DFT results

- NH3-assisted hydrolysis of the Ti–O bond in the TiO2 cluster model Ti(OH)3-OTi(OH)3 in aqueous solution, 3 extra explicit H2O, [etchant] = 1 M, hydrolysis pathway: ωB97M-V/C-PCM//B3LYP-D4 (remark: this method missed its lab check; includes the metal's uptake of water; the metal may hold too few waters; forms with a further bridge, which can be much lower, were left out) Gibbs energy of the reactant complex relative to the separated reactants (25 °C) -3.9 kJ/mol, Gibbs energy of the transition state relative to the separated reactants (Ti-O breaks, 25 °C) 32.0 kJ/mol, Gibbs energy of the product complex relative to the separated reactants (25 °C) 15.1 kJ/mol
- Al–N bond cleavage in Al(OH)2(H2O)-NHAl(OH)2(H2O) (a cluster model of AlN) by HF in aqueous solution, 3 additional explicit water molecules, 1 M etchant, pathway in which the metal first binds the incoming group: LC-ωPBE-D3(BJ)/SMD//B3LYP-D4 (remark: this method missed its lab check; includes the metal's uptake of water; the metal may hold too few waters; forms with a further bridge, which can be much lower, were left out) Gibbs energy of the reactant complex relative to the separated reactants (25 °C) -7.8 kJ/mol, Gibbs energy of the first transition state relative to the separated reactants (Al-F forms and H transfer, 25 °C) 11.6 kJ/mol, Gibbs energy of the intermediate relative to the separated reactants (with the bond whole and a new group other than water on the metal, 25 °C) -40.7 kJ/mol, Gibbs energy of the second transition state relative to the separated reactants (Al-N breaks, 25 °C) 11.3 kJ/mol, Gibbs energy of the product complex relative to the separated reactants (25 °C) -74.5 kJ/mol
- aqueous cleavage of the Si-N bond of Si(NH2)2F-NHSiH3 (a cluster model of silicon nitride) by HO2⁻ (keeping its O-O bond), 3 additional explicit H₂O, etchant at 1 mol L⁻¹, associative reaction path: ωB97M-V/SMD//B3LYP-D4 (remark: this method missed its lab check) Gibbs energy of the reactant complex relative to the separated reactants (25 °C) 13.2 kJ/mol, Gibbs energy of the first transition state relative to the separated reactants (Si-O forms, 25 °C) 30.3 kJ/mol, Gibbs energy of the first intermediate relative to the separated reactants (adduct, 25 °C) -9.8 kJ/mol, Gibbs energy of the second intermediate relative to the separated reactants (adduct, 25 °C) 29.5 kJ/mol, Gibbs energy of the third transition state relative to the separated reactants (Si-N breaks, 25 °C) 36.1 kJ/mol, Gibbs energy of the product complex relative to the separated reactants (25 °C) -28.2 kJ/mol
- HF-induced Ge-Ge bond breaking in GeH(GeH3)(OH)-GeH3 (a germanium cluster model) in water, microsolvated by 3 additional H2O, c(etchant) = 1 mol/L, direct path without an adduct: PBE0-D3(BJ)/SMD//B3LYP-D4 (remark: this method missed its lab check) Gibbs energy of the reactant complex relative to the separated reactants (25 °C) 14.1 kJ/mol, Gibbs energy of the transition state relative to the separated reactants (Ge-F forms, Ge-Ge breaks and 2 H transfers, 25 °C) 135.8 kJ/mol, Gibbs energy of the product complex relative to the separated reactants (25 °C) 19.1 kJ/mol
- aqueous cleavage of the Si-O bond of Si(OSi(OH)3)2(OH)-OSi(OH)3 (a cluster model of SiO2) by HF with H3O⁺, 3 additional explicit water molecules, 1 M preassociated etchant, associative pathway: ωB97M-V/C-PCM//B3LYP-D4 (remark: this method missed its lab check) Gibbs energy of the reactant complex relative to the separated reactants (25 °C) 32.7 kJ/mol, Gibbs energy of the first transition state relative to the separated reactants (Si-F forms and H transfer, 25 °C) 61.0 kJ/mol, Gibbs energy of the intermediate relative to the separated reactants (adduct, 25 °C) 48.5 kJ/mol, Gibbs energy of the second transition state relative to the separated reactants (Si-O breaks and H transfer, 25 °C) 69.7 kJ/mol, Gibbs energy of the product complex relative to the separated reactants (25 °C) 15.6 kJ/mol
- the aqueous cleavage of the Si-O bond of Si(OSi(OH)3)F2-OSi(OH)3 (a cluster model of SiO2) by HF, 3 further explicit waters, etchant at 1 mol/L, associative path: ωB97M-V/C-PCM//B3LYP-D4 (remark: this method missed its lab check) Gibbs energy of the reactant complex relative to the separated reactants (25 °C) 21.1 kJ/mol, Gibbs energy of the first transition state relative to the separated reactants (Si-F forms and H transfer, 25 °C) 41.6 kJ/mol, Gibbs energy of the first intermediate relative to the separated reactants (adduct, 25 °C) 23.3 kJ/mol, Gibbs energy of the second intermediate relative to the separated reactants (adduct, 25 °C) 27.7 kJ/mol, Gibbs energy of the third transition state relative to the separated reactants (Si-O breaks, 25 °C) 30.7 kJ/mol, Gibbs energy of the product complex relative to the separated reactants (25 °C) 41.1 kJ/mol
- aqueous cleavage of the Si-As bond of Si(OH)3-AsH2 (a cluster model of arsenic-doped silicon) by OH⁻, 3 additional explicit H₂O, etchant at 1 mol L⁻¹, associative reaction path: ωB97M-V/SMD//B3LYP-D4 (remark: this method missed its lab check) Gibbs energy of the reactant complex relative to the separated reactants (25 °C) -12.9 kJ/mol, Gibbs energy of the first transition state relative to the separated reactants (Si-O forms and H transfer, 25 °C) 42.0 kJ/mol, Gibbs energy of the first intermediate relative to the separated reactants (adduct, 25 °C) 2.5 kJ/mol, Gibbs energy of the second intermediate relative to the separated reactants (with the bond broken and a new group on the center, 25 °C) -44.8 kJ/mol, Gibbs energy of the third transition state relative to the separated reactants (H transfer, 25 °C) -26.4 kJ/mol, Gibbs energy of the product complex relative to the separated reactants (25 °C) -87.9 kJ/mol
- the aqueous cleavage of the Si-Si bond of Si(OH)-Si across the dimer of a nine-atom cage cut from Si(100) and capped with H (a cluster model of silicon) by HF, 3 further explicit waters, etchant at 1 mol/L, associative path: r²SCAN-D4/SMD//B3LYP-D4 (remark: this method missed its lab check) Gibbs energy of the reactant complex relative to the separated reactants (25 °C) 16.0 kJ/mol, Gibbs energy of the first intermediate relative to the separated reactants (adduct, 25 °C) 48.7 kJ/mol, Gibbs energy of the second transition state relative to the separated reactants (Si-Si breaks, 25 °C) 59.0 kJ/mol, Gibbs energy of the second intermediate relative to the separated reactants (with the bond broken and a new group on the center, 25 °C) 43.8 kJ/mol, Gibbs energy of the third transition state relative to the separated reactants (2 H transfers, 25 °C) 35.0 kJ/mol, Gibbs energy of the product complex relative to the separated reactants (25 °C) -80.9 kJ/mol